Relaxed structures from a DFT study of Cr on Al's site at the threading edge (a-type) dislocation in AlN (P63mc)

They can include metastable forms and reference structures, such as a clean host or a free molecule. Learned potentials proposed many of the starting structures, and made any amorphous part.

The defect in the dipole's cell (Al339CrN340, net moment 3 μB), relaxed in r2SCAN:
680
Lattice="26.4386 0 -0.0002 1.6211 26.9622 -0.0001 0 0 9.9566" pbc="T T T"
Al 20.996 19.096 0.018
Al 26.292 19.275 0.007
Al 20.36 21.894 0.003
Al 23.943 21.903 0.028
N 8.987 9.059 1.821
N 22.209 16.241 1.84
N 23.508 19.128 1.793
N 18.908 0.215 1.898
N 22.178 0.181 1.899
N 25.47 0.259 1.899
N 2.355 0.412 1.898
N 15.61 0.355 1.899
N 12.287 0.547 1.899
N 5.684 0.58 1.899
N 8.986 0.649 1.901
N 20.561 2.837 1.895
N 23.801 2.844 1.895
N 0.632 2.934 1.897
N 17.315 2.913 1.896
N 3.948 3.093 1.898
N 14.024 3.07 1.899
N 7.313 3.295 1.901
N 10.669 3.285 1.901
N 19.002 5.529 1.892
N 22.184 5.489 1.891
N 25.376 5.527 1.892
N 2.162 5.646 1.897
N 15.797 5.646 1.897
N 5.456 5.858 1.906
N 12.52 5.853 1.906
N 8.985 6.244 1.932
N 20.659 8.196 1.882
N 23.726 8.189 1.882
N 17.616 8.296 1.883
N 26.78 8.279 1.883
N 3.34 8.464 1.88
N 14.629 8.475 1.88
N 6.213 8.749 1.857
N 11.759 8.749 1.857
N 22.196 10.887 1.873
N 25.182 10.942 1.875
N 19.217 10.967 1.875
N 1.689 11.126 1.877
N 16.278 11.154 1.878
N 4.593 11.374 1.872
N 13.376 11.386 1.872
N 7.489 11.622 1.858
N 10.483 11.624 1.858
N 20.728 13.622 1.863
N 23.675 13.596 1.863
N 17.818 13.832 1.875
N 26.591 13.787 1.874
N 3.06 14.029 1.876
N 14.907 14.055 1.876
N 5.988 14.241 1.872
N 8.985 14.315 1.869
N 11.98 14.25 1.871
N 25.067 16.427 1.872
N 19.347 16.49 1.866
N 1.52 16.688 1.875
N 16.445 16.729 1.877
N 4.466 16.884 1.878
N 13.497 16.904 1.877
N 7.469 16.987 1.877
N 10.495 16.993 1.877
N 20.928 19.147 1.877
N 26.316 19.335 1.879
N 18.088 19.385 1.871
N 2.839 19.512 1.883
N 15.109 19.548 1.88
N 5.891 19.63 1.883
N 12.06 19.648 1.882
N 8.977 19.677 1.883
N 23.919 21.845 1.91
N 20.375 21.871 1.909
N 27.3 22.034 1.898
N 17.019 22.099 1.897
N 4.141 22.201 1.894
N 7.367 22.301 1.892
N 10.569 22.319 1.891
N 13.774 22.251 1.892
N 22.154 24.479 1.902
N 25.482 24.54 1.904
N 18.828 24.602 1.901
N 2.382 24.705 1.899
N 15.503 24.8 1.897
N 5.692 24.865 1.897
N 12.223 24.932 1.896
N 8.966 24.953 1.896
Al 22.224 17.977 2.431
Al 24.962 18.218 2.438
Al 22.179 20.67 2.363
Al 18.616 21.13 2.446
Al 18.924 2.022 2.474
Al 22.18 1.988 2.475
Al 25.451 2.059 2.476
Al 2.318 2.207 2.476
Al 15.642 2.159 2.474
Al 5.658 2.385 2.476
Al 12.317 2.356 2.475
Al 8.989 2.466 2.475
Al 20.583 4.635 2.476
Al 23.787 4.641 2.477
Al 0.573 4.728 2.478
Al 17.375 4.711 2.477
Al 3.846 4.883 2.48
Al 14.122 4.866 2.479
Al 7.21 5.09 2.499
Al 10.775 5.08 2.5
Al 19.105 7.325 2.48
Al 22.19 7.284 2.479
Al 25.282 7.323 2.48
Al 1.911 7.438 2.483
Al 16.052 7.441 2.482
Al 4.907 7.625 2.485
Al 13.066 7.623 2.484
Al 7.731 7.931 2.491
Al 10.242 7.927 2.491
Al 20.684 9.986 2.478
Al 23.705 9.978 2.478
Al 17.691 10.092 2.478
Al 26.709 10.073 2.479
Al 3.224 10.262 2.478
Al 14.747 10.277 2.477
Al 6.124 10.526 2.474
Al 11.849 10.528 2.474
Al 8.987 10.76 2.472
Al 22.195 12.664 2.474
Al 25.181 12.723 2.476
Al 19.219 12.751 2.475
Al 1.676 12.921 2.476
Al 16.296 12.954 2.475
Al 4.587 13.163 2.475
Al 13.385 13.177 2.475
Al 7.504 13.374 2.477
Al 10.468 13.377 2.477
Al 20.717 15.387 2.47
Al 23.682 15.355 2.474
Al 17.827 15.626 2.473
Al 26.588 15.575 2.475
Al 3.051 15.823 2.476
Al 14.919 15.851 2.475
Al 5.993 16.016 2.478
Al 11.974 16.026 2.477
Al 8.984 16.086 2.477
Al 19.437 18.277 2.466
Al 1.414 18.478 2.48
Al 16.548 18.527 2.473
Al 4.398 18.669 2.477
Al 13.558 18.691 2.475
Al 7.446 18.768 2.476
Al 10.512 18.775 2.475
Al 25.704 21.062 2.454
Al 2.561 21.282 2.47
Al 15.346 21.326 2.466
Al 5.783 21.412 2.473
Al 12.15 21.433 2.472
Al 8.972 21.462 2.473
Al 23.826 23.646 2.472
Al 20.468 23.666 2.46
Al 27.193 23.821 2.473
Al 17.119 23.889 2.468
Al 4.074 23.987 2.474
Al 13.833 24.043 2.472
Al 7.347 24.091 2.474
Al 10.589 24.111 2.473
Al 22.156 26.299 2.471
Al 25.457 26.349 2.474
Al 18.856 26.41 2.471
Al 2.345 26.5 2.475
Al 15.535 26.601 2.472
Al 5.671 26.661 2.474
Al 12.239 26.735 2.473
Al 8.967 26.755 2.474
N 7.7 7.839 4.344
N 10.273 7.835 4.344
N 8.987 10.729 4.33
N 23.69 15.327 4.345
N 20.703 15.356 4.347
N 22.217 17.916 4.303
N 19.431 18.242 4.346
N 24.97 18.187 4.332
N 18.923 2.042 4.386
N 22.181 2.007 4.385
N 25.452 2.083 4.385
N 2.32 2.236 4.387
N 15.639 2.183 4.387
N 5.662 2.413 4.391
N 12.311 2.382 4.391
N 8.989 2.49 4.392
N 20.585 4.647 4.38
N 0.57 4.745 4.382
N 17.378 4.724 4.382
N 23.786 4.655 4.38
N 3.841 4.905 4.387
N 14.126 4.884 4.387
N 7.225 5.122 4.394
N 10.757 5.112 4.394
N 19.11 7.322 4.372
N 22.19 7.285 4.372
N 25.278 7.322 4.371
N 1.897 7.43 4.37
N 16.067 7.429 4.37
N 4.876 7.599 4.364
N 13.098 7.596 4.364
N 20.682 9.975 4.366
N 23.707 9.969 4.365
N 17.685 10.074 4.367
N 26.715 10.059 4.366
N 3.229 10.242 4.366
N 14.742 10.254 4.367
N 6.128 10.497 4.355
N 11.845 10.498 4.356
N 22.194 12.648 4.358
N 19.205 12.729 4.36
N 25.192 12.705 4.36
N 1.691 12.901 4.365
N 16.281 12.93 4.365
N 4.601 13.141 4.363
N 13.371 13.154 4.364
N 7.511 13.354 4.354
N 10.46 13.357 4.354
N 17.814 15.602 4.361
N 26.599 15.555 4.359
N 3.06 15.805 4.367
N 14.909 15.83 4.367
N 6 16.003 4.365
N 11.967 16.012 4.364
N 8.983 16.076 4.363
N 1.405 18.465 4.37
N 16.552 18.51 4.369
N 4.394 18.663 4.373
N 13.559 18.683 4.372
N 7.444 18.767 4.372
N 10.511 18.772 4.372
N 22.188 20.726 4.418
N 18.622 21.135 4.39
N 25.685 21.076 4.4
N 2.547 21.296 4.39
N 15.354 21.334 4.384
N 5.778 21.424 4.383
N 12.154 21.442 4.381
N 8.971 21.472 4.38
N 20.467 23.701 4.388
N 23.826 23.661 4.395
N 27.192 23.846 4.39
N 17.118 23.914 4.386
N 4.074 24.013 4.387
N 7.348 24.112 4.385
N 10.589 24.129 4.383
N 13.832 24.063 4.384
N 22.157 26.319 4.39
N 18.853 26.436 4.388
N 25.459 26.371 4.39
N 2.347 26.53 4.388
N 15.53 26.628 4.388
N 5.674 26.691 4.388
N 8.969 26.779 4.387
N 12.237 26.758 4.387
Al 5.443 5.867 4.94
Al 12.533 5.859 4.94
Al 8.984 6.3 4.862
Al 8.987 9 4.942
Al 25.068 16.408 4.948
Al 20.963 19.064 4.947
Al 18.905 0.239 4.962
Al 22.178 0.206 4.963
Al 25.473 0.287 4.963
Al 2.358 0.443 4.964
Al 15.606 0.381 4.961
Al 5.687 0.606 4.962
Al 12.284 0.571 4.96
Al 8.986 0.67 4.96
Al 17.314 2.933 4.961
Al 20.561 2.855 4.963
Al 23.802 2.865 4.963
Al 0.632 2.959 4.962
Al 3.947 3.121 4.96
Al 14.023 3.093 4.959
Al 7.313 3.322 4.953
Al 10.668 3.311 4.953
Al 19.006 5.538 4.961
Al 22.185 5.5 4.962
Al 25.372 5.54 4.961
Al 2.151 5.658 4.957
Al 15.807 5.654 4.957
Al 20.66 8.193 4.965
Al 23.725 8.188 4.965
Al 17.619 8.287 4.965
Al 26.777 8.274 4.965
Al 3.333 8.45 4.965
Al 14.636 8.458 4.965
Al 6.217 8.714 4.956
Al 11.756 8.712 4.956
Al 22.195 10.877 4.966
Al 25.188 10.93 4.966
Al 19.209 10.952 4.966
Al 1.699 11.109 4.965
Al 16.268 11.134 4.965
Al 4.605 11.351 4.964
Al 13.364 11.362 4.963
Al 7.501 11.593 4.961
Al 10.472 11.595 4.961
Al 20.719 13.601 4.965
Al 23.68 13.578 4.966
Al 17.804 13.809 4.963
Al 26.603 13.768 4.964
Al 3.075 14.008 4.965
Al 14.893 14.032 4.964
Al 6.002 14.22 4.965
Al 11.967 14.23 4.965
Al 8.985 14.299 4.964
Al 22.204 16.214 4.956
Al 19.342 16.462 4.962
Al 1.525 16.667 4.969
Al 16.44 16.708 4.965
Al 4.471 16.869 4.969
Al 13.491 16.888 4.968
Al 7.471 16.977 4.968
Al 10.493 16.983 4.967
Al 23.478 19.018 5.014
Al 26.275 19.308 4.965
Al 18.116 19.36 4.973
Al 2.823 19.503 4.973
Al 15.121 19.538 4.97
Al 5.886 19.629 4.97
Al 12.064 19.646 4.968
Al 8.977 19.677 4.968
Al 20.342 21.911 4.977
Al 23.907 21.858 4.988
Al 17.021 22.117 4.964
Al 27.294 22.056 4.976
Al 4.137 22.219 4.969
Al 7.366 22.315 4.967
Al 10.57 22.331 4.965
Al 13.777 22.264 4.965
Al 22.151 24.503 4.965
Al 18.821 24.629 4.963
Al 25.483 24.564 4.967
Al 2.384 24.735 4.967
Al 15.5 24.823 4.963
Al 5.695 24.891 4.965
Al 8.968 24.973 4.964
Al 12.223 24.951 4.963
N 6.213 8.749 6.835
N 11.759 8.749 6.835
N 8.987 9.059 6.8
N 7.489 11.622 6.836
N 10.483 11.624 6.836
N 20.728 13.623 6.844
N 23.674 13.597 6.841
N 26.591 13.784 6.85
N 5.988 14.241 6.85
N 8.985 14.315 6.848
N 11.98 14.25 6.85
N 22.208 16.246 6.818
N 25.071 16.419 6.826
N 19.349 16.494 6.847
N 20.93 19.145 6.806
N 26.313 19.33 6.846
N 18.907 0.215 6.877
N 22.177 0.181 6.877
N 25.469 0.258 6.877
N 2.354 0.411 6.877
N 15.61 0.355 6.877
N 12.287 0.547 6.878
N 5.684 0.58 6.878
N 8.986 0.649 6.879
N 20.561 2.837 6.873
N 23.801 2.844 6.873
N 0.632 2.934 6.875
N 17.315 2.913 6.874
N 3.947 3.093 6.877
N 14.024 3.07 6.877
N 7.313 3.295 6.88
N 10.669 3.285 6.88
N 19.002 5.529 6.871
N 22.184 5.489 6.869
N 25.376 5.527 6.871
N 2.161 5.645 6.876
N 15.797 5.646 6.876
N 5.456 5.857 6.884
N 12.52 5.853 6.884
N 8.985 6.244 6.91
N 20.659 8.196 6.861
N 23.726 8.189 6.861
N 17.616 8.296 6.862
N 26.78 8.279 6.861
N 3.34 8.463 6.858
N 14.629 8.476 6.859
N 22.196 10.887 6.851
N 25.182 10.942 6.852
N 19.217 10.967 6.854
N 1.69 11.125 6.855
N 16.278 11.155 6.856
N 4.593 11.374 6.85
N 13.376 11.386 6.85
N 17.818 13.833 6.853
N 3.06 14.029 6.855
N 14.907 14.055 6.854
N 1.52 16.688 6.857
N 16.446 16.73 6.855
N 4.466 16.884 6.856
N 13.498 16.904 6.855
N 7.469 16.987 6.855
N 10.495 16.993 6.855
N 23.526 19.114 6.881
N 18.087 19.387 6.854
N 2.841 19.513 6.86
N 15.109 19.548 6.859
N 5.891 19.63 6.861
N 12.06 19.648 6.861
N 8.977 19.677 6.861
N 23.897 21.837 6.888
N 20.37 21.873 6.868
N 27.291 22.029 6.886
N 17.016 22.101 6.871
N 4.139 22.2 6.874
N 7.366 22.301 6.87
N 10.568 22.319 6.869
N 13.773 22.252 6.87
N 22.152 24.479 6.882
N 25.48 24.538 6.882
N 18.827 24.601 6.878
N 2.38 24.703 6.878
N 15.502 24.8 6.875
N 5.692 24.865 6.875
N 12.223 24.932 6.874
N 8.966 24.953 6.874
Al 23.684 15.357 7.447
Al 22.209 17.978 7.425
Al 24.999 18.182 7.44
Al 19.443 18.284 7.445
Al 22.056 20.717 7.361
Al 25.677 21.049 7.418
Al 18.598 21.132 7.434
Al 2.557 21.282 7.446
Al 15.344 21.326 7.446
Al 12.15 21.433 7.45
Al 23.825 23.638 7.439
Al 20.465 23.674 7.444
Al 27.189 23.818 7.45
Al 17.116 23.89 7.448
Al 22.156 26.299 7.45
Al 18.924 2.022 7.452
Al 22.18 1.987 7.453
Al 25.45 2.059 7.454
Al 2.318 2.207 7.455
Al 15.642 2.159 7.453
Al 5.658 2.385 7.454
Al 12.317 2.356 7.454
Al 8.989 2.466 7.454
Al 20.583 4.635 7.455
Al 23.787 4.641 7.455
Al 0.573 4.728 7.456
Al 17.375 4.711 7.455
Al 3.846 4.883 7.459
Al 14.122 4.866 7.458
Al 7.21 5.09 7.477
Al 10.774 5.08 7.478
Al 19.105 7.325 7.458
Al 22.19 7.284 7.457
Al 25.282 7.323 7.458
Al 1.911 7.437 7.461
Al 16.052 7.441 7.46
Al 4.907 7.624 7.463
Al 13.066 7.623 7.462
Al 7.731 7.93 7.47
Al 10.242 7.927 7.469
Al 20.685 9.986 7.456
Al 23.705 9.978 7.456
Al 17.691 10.092 7.457
Al 26.709 10.073 7.457
Al 3.224 10.261 7.456
Al 14.747 10.277 7.456
Al 6.124 10.525 7.452
Al 11.849 10.528 7.452
Al 8.987 10.76 7.45
Al 22.195 12.664 7.452
Al 25.181 12.723 7.454
Al 19.219 12.752 7.454
Al 1.677 12.92 7.454
Al 16.296 12.954 7.453
Al 4.587 13.163 7.454
Al 13.385 13.177 7.453
Al 7.504 13.374 7.456
Al 10.468 13.377 7.455
Al 20.719 15.388 7.451
Al 17.828 15.628 7.452
Al 26.587 15.569 7.452
Al 3.051 15.822 7.455
Al 14.92 15.851 7.453
Al 5.993 16.016 7.456
Al 11.975 16.026 7.455
Al 8.984 16.086 7.456
Al 1.415 18.482 7.452
Al 16.548 18.526 7.453
Al 4.398 18.669 7.455
Al 13.557 18.69 7.454
Al 7.446 18.768 7.454
Al 10.512 18.775 7.454
Al 5.782 21.411 7.451
Al 8.972 21.462 7.451
Al 4.073 23.987 7.452
Al 13.832 24.043 7.45
Al 7.347 24.091 7.452
Al 10.588 24.111 7.452
Al 25.457 26.347 7.45
Al 18.855 26.41 7.45
Al 2.343 26.499 7.453
Al 15.535 26.602 7.451
Al 5.671 26.661 7.452
Al 12.239 26.735 7.451
Al 8.967 26.755 7.452
N 19.11 7.323 9.35
N 22.19 7.285 9.35
N 25.278 7.322 9.35
N 1.897 7.429 9.348
N 16.068 7.43 9.349
N 4.876 7.599 9.342
N 13.098 7.596 9.343
N 7.7 7.839 9.322
N 10.273 7.836 9.322
N 20.682 9.976 9.344
N 23.706 9.968 9.344
N 17.687 10.077 9.345
N 26.715 10.057 9.344
N 3.231 10.24 9.344
N 14.743 10.255 9.345
N 6.129 10.496 9.334
N 11.846 10.498 9.334
N 8.987 10.729 9.308
N 22.194 12.647 9.336
N 19.21 12.736 9.339
N 25.194 12.7 9.338
N 1.695 12.894 9.343
N 16.284 12.932 9.344
N 4.602 13.141 9.342
N 13.373 13.155 9.342
N 7.512 13.354 9.332
N 10.461 13.357 9.332
N 23.695 15.32 9.321
N 20.721 15.373 9.326
N 26.608 15.534 9.338
N 17.823 15.606 9.34
N 3.064 15.802 9.345
N 14.913 15.831 9.345
N 6.002 16.002 9.343
N 11.968 16.012 9.342
N 8.985 16.076 9.341
N 22.247 17.945 9.291
N 25.033 18.1 9.319
N 19.468 18.256 9.329
N 1.418 18.461 9.345
N 16.561 18.509 9.347
N 18.923 2.042 9.364
N 22.181 2.007 9.363
N 25.453 2.084 9.363
N 2.32 2.235 9.365
N 15.639 2.183 9.365
N 5.662 2.413 9.37
N 12.311 2.382 9.37
N 8.989 2.49 9.37
N 20.585 4.647 9.358
N 0.57 4.745 9.36
N 17.378 4.724 9.36
N 23.786 4.655 9.358
N 3.841 4.904 9.365
N 14.126 4.884 9.365
N 7.225 5.121 9.373
N 10.757 5.112 9.372
N 4.397 18.663 9.352
N 13.562 18.683 9.35
N 7.446 18.767 9.351
N 10.513 18.772 9.35
N 21.963 20.791 9.383
N 25.65 21.034 9.38
N 18.604 21.143 9.368
N 2.545 21.292 9.368
N 15.351 21.334 9.362
N 5.778 21.424 9.361
N 12.153 21.442 9.359
N 8.971 21.472 9.358
N 20.46 23.704 9.367
N 23.829 23.672 9.368
N 27.186 23.838 9.369
N 17.115 23.915 9.365
N 4.073 24.011 9.365
N 7.348 24.112 9.363
N 10.589 24.129 9.362
N 13.831 24.063 9.363
N 22.156 26.321 9.368
N 18.851 26.437 9.367
N 25.46 26.374 9.367
N 2.346 26.528 9.366
N 15.529 26.629 9.366
N 5.674 26.69 9.366
N 8.969 26.779 9.366
N 12.237 26.758 9.366
Al 8.984 6.3 9.84
Cr 23.56 19.222 9.778
Al 18.903 0.239 9.94
Al 22.178 0.206 9.941
Al 25.474 0.289 9.942
Al 2.358 0.442 9.942
Al 15.605 0.381 9.94
Al 5.687 0.606 9.94
Al 12.284 0.571 9.939
Al 8.986 0.67 9.938
Al 17.314 2.933 9.94
Al 20.561 2.856 9.941
Al 23.802 2.865 9.941
Al 0.632 2.96 9.94
Al 3.947 3.12 9.938
Al 14.023 3.093 9.937
Al 7.313 3.322 9.932
Al 10.668 3.311 9.931
Al 19.006 5.538 9.939
Al 22.185 5.5 9.94
Al 25.372 5.54 9.939
Al 2.152 5.657 9.935
Al 15.808 5.654 9.935
Al 5.443 5.866 9.918
Al 12.533 5.859 9.918
Al 20.66 8.193 9.943
Al 23.725 8.187 9.943
Al 17.619 8.288 9.943
Al 26.778 8.273 9.943
Al 3.334 8.448 9.943
Al 14.636 8.459 9.943
Al 6.218 8.714 9.934
Al 11.756 8.712 9.934
Al 8.987 9 9.92
Al 22.195 10.877 9.944
Al 25.189 10.928 9.945
Al 19.211 10.956 9.944
Al 1.701 11.105 9.944
Al 16.269 11.135 9.943
Al 4.606 11.351 9.942
Al 13.365 11.362 9.942
Al 7.501 11.593 9.94
Al 10.472 11.595 9.94
Al 20.724 13.611 9.942
Al 23.681 13.573 9.944
Al 17.807 13.813 9.942
Al 26.608 13.756 9.944
Al 3.076 14.006 9.943
Al 14.894 14.033 9.943
Al 6.003 14.22 9.944
Al 11.968 14.23 9.943
Al 8.986 14.299 9.942
Al 22.229 16.231 9.942
Al 19.353 16.472 9.94
Al 1.526 16.66 9.943
Al 16.445 16.708 9.944
Al 4.473 16.868 9.947
Al 13.494 16.888 9.946
Al 7.473 16.977 9.946
Al 10.494 16.983 9.945
Al 18.129 19.364 9.946
Al 15.127 19.538 9.947
Al 5.888 19.628 9.949
Al 12.067 19.646 9.947
Al 8.978 19.677 9.947
Al 17.021 22.116 9.945
Al 4.138 22.218 9.947
Al 7.366 22.315 9.945
Al 10.57 22.331 9.944
Al 13.777 22.264 9.944
Al 22.143 24.505 9.942
Al 18.821 24.626 9.942
Al 25.487 24.573 9.946
Al 2.383 24.732 9.945
Al 15.5 24.823 9.941
Al 5.695 24.89 9.944
Al 8.968 24.973 9.942
Al 12.222 24.951 9.941
Al 25.078 16.371 9.954
Al 2.829 19.501 9.953
Al 27.296 22.048 9.951
